DFT results

PBEsol+D3 predicts that Mg$_3$Zn$_3$SeO$_5$ in R32, No. 155 has a ΔH$_f$ of -1.78 eV atom⁻¹.

DFT (r2SCAN) gives tin on the magnesium site in Mg$_2$YPd$_5$ in I4/mmm, No. 139 (1 of 8 replaced) an energy of substitution of 0.02 eV.

DFT (r2SCAN) predicts that zinc on the indium site (site 5 of 5) in ordered In$_{2.5}$Al$_{0.5}$N$_2$P in P3m1, No. 156 (Zn doping level: 20%) has a D(E) averaged from about 0.4 eV below to about 0.4 eV above E$_F$ of 0.141 states/eV per atom.

PET-OMat-S (machine-learned potential) predicts that Mg$_3$Y$_3$PtPd$_2$ in P$\bar{6}$2m, No. 189 has a lowest Γ-point phonon frequency excluding acoustic modes (imaginary reported as negative) of 80.57 1/cm.

DFT (PBEsol) gives the (110) face of Ti$_5$Co$_3$Al$_2$ in P4/mmm, No. 123 (film 8.1 angstroms in thickness) (remark: doubtful: two programs disagree under PBEsol) a net magnetic moment μ of 0.01 μ_B/atom.

OFR2 gives bromine on the chlorine site (site 1 of 3) in tungsten tetrachloride in C2/m, No. 12 (1 of 24 replaced) (remark: doubtful: it includes the strain energy of another functional's geometry) an energy of substitution of 0.35 eV.

PBEsol+DMFT gives a neutral strontium-site vacancy (site 2 of 2) in Sr$_3$Fe$_2$SnO$_9$ in P$\bar{3}$, No. 147 (45-atom simulation cell) a largest paramagnetic-state d-shell local moment at long times of 4.125 μB and a maximum short-time (τ = 0) d-shell moment of 4.230 μB.

HSE12s predicts that a (110) film of NbPd2 (about 9 Å thick, with Ti for the outermost Nb) has a D(E) averaged from about 0.2 eV below to about 0.2 eV above E$_F$ of 0.441 states/eV per atom.